| crystal | symmetry | system | theory | remark | result |
|---|---|---|---|---|---|
| Ti₂CoCu | P4/mmm, no. 123 | -2% biaxial strain in the (100) plane | EAM (force field) | - | total energy per atom referenced to zero strain 0.965 meV atom⁻¹; average in-plane normal stress (+ tensile, − compressive) -0.449 GPa |
| InGaO₃ | R32, no. 155 | -2.25% biaxial strain in the (10-10) plane, other dimensions held | CHGNet 0.3.0 (machine-learned potential) | - | total energy per atom referenced to zero strain 13.25 meV atom⁻¹; average in-plane normal stress (+ tensile, − compressive) -8.511 GPa |
| TiVO4 | Cm | +2.4% biaxial strain in the (010) plane | MACE-MPA-0 (machine-learned potential) | - | total energy per atom referenced to zero strain 9.740 meV atom⁻¹; average in-plane normal stress (+ tensile, − compressive) 5.146 GPa |
| GeSi₂N₄ | P2₁/m, no. 11 | +1.6% uniaxial strain along [010], other dimensions held | DFT-PBEsol | doubtful | total energy per atom referenced to zero strain 4.079 meV atom⁻¹ |